Calculated properties

Task: estimate the HSE06 result for the (010) Ir5RhAl6 surface (Cmmm) (6.3 Å thick) (remark: doubtful).
Answer: density of states N(E) averaged over approximately E_F ± 0.2 eV 0.310 states/eV per atom

Q: What does HSE06 give for Nb2CuSi2 (Immm)?
A: The density of states N(E) averaged over approximately E_F ± 0.2 eV is 0.357 states/eV per atom.

Q: What does PBEsol give for the (001) surface of K2IrO4 (C2/m) (5.8 Å film)?
A: The density of states N(E) averaged over approximately E_F ± 0.2 eV is 0.607 states/eV per atom, the near-E_F spin polarization is 95.51 % and the max. atomic spin moment m_s is 0.358 μB.

Q: What does r2SCAN give for the (110) surface of CaPtZn3 (Cmcm) (20.5 Å film)?
A: The density of states N(E) averaged over approximately E_F ± 0.2 eV is 0.364 states/eV per atom.

Task: estimate the PBEsol result for the (110) MgCoAs surface (Pnma) (10.1 Å thick).
Answer: density of states N(E) averaged over approximately E_F ± 0.2 eV 0.636 states/eV per atom, near-E_F spin polarization -16.31 % and max. atomic spin moment m_s 0.885 μB

Task: estimate the HSE06 result for the (100) MgAg2Cu surface (I4/mmm) (6.0 Å thick).
Answer: density of states N(E) averaged over approximately E_F ± 0.2 eV 0.286 states/eV per atom

Q: What does v2-sregTM give for the (110) surface of CrTaC2 (P4/mmm) (4.3 Å film)?
A: The density of states N(E) averaged over approximately E_F ± 0.2 eV is 0.642 states/eV per atom.

Q: What does optB86b-vdW give for TiCoSi4 (R-3m)?
A: The density of states N(E) averaged over approximately E_F ± 0.2 eV is 0.320 states/eV per atom.

Task: estimate the PBEsol result for the (100) Ti5Au2Al surface (I4/mmm) (10.0 Å thick).
Answer: density of states N(E) averaged over approximately E_F ± 0.2 eV 1.265 states/eV per atom

Task: estimate the HSE06 result for the (010) ordered Mg0.5Zn1.5Rh surface (P2_1/m) (8.1 Å thick).
Answer: density of states N(E) averaged over approximately E_F ± 0.2 eV 0.278 states/eV per atom

Q: What does r2SCAN give for a (110) film of MnCo2Al (about 10 Å thick, with Zn for the outermost Al)?
A: The density of states N(E) averaged over approximately E_F ± 0.2 eV is 0.687 states/eV per atom, the near-E_F spin polarization is -23.57 % and the max. atomic spin moment m_s is 3.456 μB.

Task: estimate the MS1 result for the (001) V6Mo2Mn surface (C2/m) (18.9 Å thick).
Answer: density of states N(E) averaged over approximately E_F ± 0.2 eV 1.026 states/eV per atom

Task: estimate the PBEsol result for a (010)-cut slab of TiRh2 (about 8 Å thick, with iridium in place of the outermost rhodium).
Answer: density of states N(E) averaged over approximately E_F ± 0.2 eV 0.874 states/eV per atom

Task: estimate the r2SCAN result for the (110) surface of RuRh4Al5 (P4/mmm) (6.3 Å film).
Answer: density of states N(E) averaged over approximately E_F ± 0.2 eV 0.470 states/eV per atom

Q: What does PBEsol give for the (100) BaAuIn2Si surface (I4mm) (4.6 Å thick)?
A: The density of states N(E) averaged over approximately E_F ± 0.2 eV is 0.554 states/eV per atom.

Q: What does PBEsol give for the (0001) facet of chrome carbide (Cr3C2) (R-3c) (9.1 Å thick)?
A: The density of states N(E) averaged over approximately E_F ± 0.2 eV is 0.839 states/eV per atom.